Q: What does r2SCAN on HSE06 geometries give for C on N's site next to S on N's site in BN in F-43m (charge +1, spin 1/2, about Cs symmetry)?
A: The total boron spin population is 0.18 electrons, the total carbon spin population is 0.32 electrons, the total nitrogen spin population is 0.42 electrons and the total sulfur spin population is 0.09 electrons.